Computed values

formula; case; method; remark; result
missing oxygen atom in amorphous In-Ga oxide with an In-to-Ga atomic ratio of 2:1; Fermi level at the conduction band edge, relative to ½O2; r²SCAN; "a learned potential made the glass; not checked against measurements"; standard deviation over samples of the lowest formation energy plus long-range migration barrier (charge +2) 0.34 eV
Pt in place of one Si atom in the top plane of the Si-terminated PtSi(011) surface; axes b < a < c; rev-vdW-DF2; this method missed its lab check on pure metals; "substitution energy (Pt taken from solid Pt, Si returned to solid Si) 1.35 eV; segregation energy (from the like site 5.1 Å deep, negative if this site is favored) 0.18 eV"